Calculated properties

HSE06 predicts that a neutral germanium vacancy (VGe) in LaZrGe (I4/mmm) (30 atoms per supercell) has a near-Fermi-level density of states (DOS, window half-width ≈ 0.4 eV) of 1.085 states/eV per atom.